Calculated properties

1. MgO (100) grown on AgSbF₆ (100): r2SCAN+rVV10 W_sep 0.685 J/m², minimum interfacial distance 2.16 Å, dipole-induced potential shift at the interface 0.143 eV
2. CsICl₂ (01-12)/Ba₃Nb₂O₈ (0001) junction: r2SCAN+rVV10 with HSE06 band edges valence band offset (CsICl₂ relative to Ba₃Nb₂O₈) -0.867 eV, conduction band offset (CsICl₂ relative to Ba₃Nb₂O₈) -3.85 eV
3. LaOS (110) grown on LaOF (101): r2SCAN+rVV10 W_sep 0.651 J/m², minimum interfacial distance 2.43 Å, dipole-induced potential shift at the interface -0.0146 eV
4. Al3Nb on amorphous ZrO2: r2SCAN (remark: a learned potential made the glass; this method failed a lab check: effective work function on HfO₂) EWF 3.73 eV
5. NaCa2IO6 (P21/c): DD-r2SCANH with spin-orbit coupling computed E_g 6.76 eV
6. NbSe₂ (0001) grown on AgAlSe₂ (103), coincidence cell 2: r2SCAN+rVV10 minimum interfacial distance 2.38 Å, dipole-induced potential shift at the interface -0.0969 eV
7. TiS₂ (0001)/MoSe₂ (0001) junction: r2SCAN+rVV10 with HSE06 band edges valence band offset (TiS₂ relative to MoSe₂) 0.0539 eV, conduction band offset (TiS₂ relative to MoSe₂) -0.733 eV
8. BaMoO₄ (001)/monoclinic Al₂O₃ (100) junction: r2SCAN+rVV10 with HSE06 band edges valence band offset (BaMoO₄ relative to Al₂O₃) -1.05 eV, conduction band offset (BaMoO₄ relative to Al₂O₃) -2.16 eV